cesium rubidium vanadium selenide (CsRb2VSe4) (No. 121)
functional: r2SCAN+rVV10
field gradient Vzz (Se): 4.95 ×10²¹ V/m²
field gradient's asymmetry (Se): 0.09